With rev-vdW-DF2//r2SCAN+rVV10, we obtain for the reaction RuCp2 → C10H9Ru* + H* (by C-H scission, on the surface's metal atoms; RuCp2 = bis(cyclopentadienyl)ruthenium) at a full inhibitor layer of 3-hexyne (bound by hexyne → C6H9* + ½ H2; 2.8 per nm²) on clean TiN(100) (1.78 nm² cell) (remark: not checked against measurements; a higher saddle may lie on the way; an unconfirmed saddle) an apparent activation energy relative to the separated reactants of 2.44 eV and a transition-state destabilization by the inhibitor (positive if raised), inhibited minus uninhibited surface at their respective best sites of 1.60 eV.

Calculations on the reaction [C4H7O2]* + Ru(tmm)(CO)3 → [C4H7O2]Ru(tmm)(CO)2* + CO (Ru(tmm)(CO)3 = tricarbonyl(trimethylenemethane)ruthenium) at a full inhibitor layer of butanoic acid (bound by nPrCOOH + OH* → C4H7O2* + H2O; 3.4 per nm²) on OH-terminated amorphous SiO2 (4.1 OH nm⁻²) (1.45 nm² cell) with r2SCAN+rVV10 (remark: not checked against measurements; an unconfirmed saddle; one patch of a glass that a learned potential made; the slab has a lower form) yield an apparent activation energy relative to the separated reactants of 1.35 eV and an activation barrier relative to the adsorbed state of 2.05 eV.

Calculations on the reaction [C5H7O2]* + MoO2Br2 → Br* + [C5H7O2]MoO2Br at a full inhibitor layer of acetylacetone (enol) (bound by Hacac + NH2* → C5H7O2* + NH3; 3.4 per nm²) on a-Si3N4 surface bearing 4.3 NH2 groups and 4.3 NH groups per nm² (1.16 nm² cell) with r2SCAN+rVV10 (remark: not checked against measurements; a higher saddle may lie on the way; its edge-sharing tetrahedra may be unusually reactive; one patch of a glass that a learned potential made; the slab has a lower form) yield an apparent activation energy relative to the separated reactants of 2.48 eV and an activation barrier relative to the adsorbed state of 3.48 eV.

With optB88-vdW//r2SCAN+rVV10, we obtain for the reaction HfCp(NMe2)3 → C11H22HfN3* + H* (by C-H scission; HfCp(NMe2)3 = (cyclopentadienyl)tris(dimethylamido)hafnium) at a full inhibitor layer of 2,2,6,6-tetramethyl-3,5-heptanedione (enol) (bound by Hthd → C11H19O2* + ½ H2; 1.9 per nm²), less one molecule per cell, on clean (0001) surface of ruthenium (1.57 nm² cell) (remark: not checked against measurements; the inhibitors move aside, over an unknown barrier) an apparent activation energy relative to the separated reactants of -1.28 eV, an activation barrier relative to the adsorbed state of 0.78 eV, a transition-state destabilization by the inhibitor (positive if raised), inhibited minus uninhibited surface at their respective best sites of 0.90 eV and a reaction energy with the products still adsorbed, referenced to the separated reactants of -2.21 eV.